First-principles data

strontium pyroborate (space group P2₁/c) by r2SCAN => constant-volume specific heat capacity at 298 K 0.538 J/(g K)
strontium lutetium oxide (space group Cmcm) by r2SCAN => constant-volume specific heat capacity at 298 K 0.291 J/(g K)
Ba3Sc2O5Se (space group P4/mmm) by r2SCAN => constant-volume specific heat capacity at 298 K 0.357 J/(g K)
Ba5Nd8Mn4O21 (space group I4/m) by r2SCAN+U => constant-volume specific heat capacity at 298 K 0.341 J/(g K)
Sr2ZnAsN (space group P21/m) by r2SCAN => constant-volume specific heat capacity at 298 K 0.347 J/(g K)
AuAlCr₄S₈ (space group F4̄3m) by r2SCAN => constant-volume specific heat capacity at 298 K 0.442 J/(g K)
Li2FeBr4 (space group Cmmm) by r2SCAN+U => constant-volume specific heat capacity at 298 K 0.429 J/(g K)
Ag2CdO4 (space group I41/a) by r2SCAN => constant-volume specific heat capacity at 298 K 0.355 J/(g K)